EuNiSnGe₂ (I4mm, No. 107) was studied in GGA-PBEsol, where its computed band gap equals 0.00 eV.
ordered Hg₀.₂Mg₀.₈S (I4̄, No. 82) was studied in GGA-PBEsol, where its direction-averaged hole mass m_h (harmonic mean) equals 0.630 m_e.
C₅H₅ClIAs (P2₁/m, No. 11) was studied in r2SCAN+D3(BJ)-ATM, where its E_form equals 0.02 eV atom⁻¹.
TaNbNi (Fmmm, No. 69) was studied in HSE06 hybrid DFT, where its DOS near E_F (about ±0.2 eV) equals 0.813 states/eV per atom.
Within r2SCAN meta-GGA, ordered In₀.₇₅Al₀.₂₅As₀.₅Sb₀.₅ (P4̄m2, No. 115) is found to have an E_form of -0.32 eV atom⁻¹.
Within SevenNet-l3i5+D3(BJ) (machine-learned potential), NbNO2F6 (C2/m) (remark: doubtful: it relaxed to a cell whose proportions differ from the given one's by over 8%) is found to have a B_0 of 8 GPa.
Within DFT-LDA, Co₂Pt₇ (Fmmm, No. 69) is found to have a computed band gap of 0.00 eV.
pyrite-type SiN₂ (+1.2% axial strain in the [001] direction) was studied in DFT-LDA (remark: doubtful), where its CBM effective mass equals 0.51 m_e.